Calculations on an F atom (bonded to Ta; F-Ta 1.87 Å) of intact adsorbed TaF5 on adsorbate-free Ru(0001) (adsorption density 0.99 nm⁻²) with r²SCAN ΔSCF on r²SCAN+rVV10 geometries (remark: not checked against measurements) yield a F 1s binding energy plus the adsorbate-free surface's work function, minus the 1s binding energy of F bonded to Ta in gaseous TaF5 at 1.88 Å from its heavy neighbor of -3.18 eV, an initial-state part of the F 1s shift (relative to F bonded to Ta in gaseous TaF5, 1.88 Å from its heavy neighbour, after adding the adsorbate-free surface's work function) of -0.47 eV and a final-state (screening) part of the F 1s shift (relative to F bonded to Ta in gaseous TaF5, 1.88 Å from its heavy neighbour, after adding the adsorbate-free surface's work function) of -2.71 eV.
Calculations on an F atom (bonded to C, and to Al of the surface; one of 2 alike) of intact adsorbed hexafluoroacetylacetone (enol) on bare α-Al2O3(0001) (coverage 0.73 per nm²) with HSE06 ΔSCF on r²SCAN+rVV10 geometries (remark: not checked against measurements; at best metastable, as a reacted form is lower; a bond of the surface opens) yield a F 1s core-level shift vs. C-bonded F lying 1.35 Å from its non-hydrogen neighbour in gaseous Hhfac of -0.72 eV.